Computed values

MgCdO2 [Cm]; r²SCAN; RMS atomic displacement (O, a axis, 298 K) 0.094 Å; root-mean-square displacement of oxygen atoms along b at 298 K 0.093 Å; r.m.s. amplitude of thermal vibration of O along the c-axis at T = 298 K 0.092 Å
BiO(IO3) [Pca21]; r2SCAN+rVV10; RMS atomic displacement (O, a axis, 298 K) 0.115 Å; root-mean-square displacement of oxygen atoms along b at 298 K 0.109 Å; r.m.s. amplitude of thermal vibration of O along the c-axis at T = 298 K 0.110 Å
Tl3SbS3 [R3m]; r2SCAN+rVV10; r.m.s. amplitude of thermal vibration of Tl along the c-axis at T = 298 K 0.204 Å; root-mean-square displacement of thallium perpendicular to the c axis at 298 K 0.161 Å; r.m.s. amplitude of thermal vibration of Sb along the c-axis at T = 298 K 0.117 Å; root-mean-square displacement of antimony perpendicular to the c axis at 298 K 0.131 Å; r.m.s. amplitude of thermal vibration of S along the c-axis at T = 298 K 0.185 Å; root-mean-square displacement of sulfur perpendicular to the c axis at 298 K 0.138 Å
AgZn2GaSe4 [Pm]; r²SCAN; RMS atomic displacement (Ga, a axis, 298 K) 0.109 Å; root-mean-square displacement of gallium atoms along b at 298 K 0.111 Å; r.m.s. amplitude of thermal vibration of Ga along the c-axis at T = 298 K 0.111 Å; RMS atomic displacement (Se, a axis, 298 K) 0.107 Å; root-mean-square displacement of selenium atoms along b at 298 K 0.130 Å; r.m.s. amplitude of thermal vibration of Se along the c-axis at T = 298 K 0.120 Å
BaLaZnNbO6 [P1]; r²SCAN; RMS atomic displacement (Ba, a axis, 298 K) 0.075 Å; root-mean-square displacement of barium atoms along b at 298 K 0.076 Å; r.m.s. amplitude of thermal vibration of Ba along the c-axis at T = 298 K 0.075 Å; RMS atomic displacement (La, a axis, 298 K) 0.084 Å; root-mean-square displacement of lanthanum atoms along b at 298 K 0.089 Å; r.m.s. amplitude of thermal vibration of La along the c-axis at T = 298 K 0.090 Å
Ag2CuAsS4 [I-4]; r²SCAN; r.m.s. amplitude of thermal vibration of S along the c-axis at T = 298 K 0.135 Å; root-mean-square displacement of sulfur perpendicular to the c axis at 298 K 0.122 Å
Mg3Se2S [Cc]; r2SCAN+rVV10; RMS atomic displacement (Mg, a axis, 298 K) 0.119 Å; root-mean-square displacement of magnesium atoms along b at 298 K 0.118 Å; r.m.s. amplitude of thermal vibration of Mg along the c-axis at T = 298 K 0.119 Å; RMS atomic displacement (Se, a axis, 298 K) 0.112 Å; root-mean-square displacement of selenium atoms along b at 298 K 0.111 Å; r.m.s. amplitude of thermal vibration of Se along the c-axis at T = 298 K 0.113 Å
Cr(SO4)F [C2/c]; r2SCAN+U; RMS atomic displacement (O, a axis, 298 K) 0.104 Å; root-mean-square displacement of oxygen atoms along b at 298 K 0.088 Å; r.m.s. amplitude of thermal vibration of O along the c-axis at T = 298 K 0.102 Å; RMS atomic displacement (F, a axis, 298 K) 0.111 Å; root-mean-square displacement of fluorine atoms along b at 298 K 0.098 Å; r.m.s. amplitude of thermal vibration of F along the c-axis at T = 298 K 0.111 Å